Simulation summary

With HSE06 on r2SCAN geometries, we obtain for an In atom (bonded to 6 O; 2.96 Å from the defect) at an O vacancy holding two H (charge +2; as one H on metal and a hydroxyl; the missing O was bonded to 2 In, 1 Ga and 1 Zn; nearest metals In at 2.0 Å, Zn at 2.1 Å, Ga at 2.3 Å, In at 2.8 Å and Zn at 3.2 Å) in amorphous-phase InGaZnO₄ (remark: such values missed their lab check, which had only other elements; a learned potential made the glass) a C_Q (e²qQ/h) of ¹¹⁵In of -151 MHz.